DFT results

DD-r²SCAN + one-dimensional multiphonon theory with HSE06 coupling predicts that F on C's site next to a vacancy of C in 4H-SiC (space group P63mc) (on the quasi-cubic site of C and the quasi-cubic site of C, net spin 0 μB at charge +3 and 1 μB at charge +2, in a metastable form at charge +3) (remark: the repulsion is overstated; such values missed their lab check badly, and real capture can be far faster) has a hole trapping cross-section at 300 K, direct multiphonon mechanism, trap charge +2 before capture of 7e-21 cm².
DD-r²SCAN + one-dimensional multiphonon theory with HSE06 coupling predicts that a zinc-for-gallium substitution paired with an indium-for-gallium substitution in GaN (gallium nitride) (overall spin moment 1 μB when the defect charge is 0, 0 μB when it is -1) (remark: from an extrapolated curve; near or past the s-wave limit, so it only shows fast capture; such values missed their lab check badly, and real capture can be far faster) has a hole trapping cross-section at 300 K, direct multiphonon mechanism, trap charge -1 before capture of 1.4e-14 cm².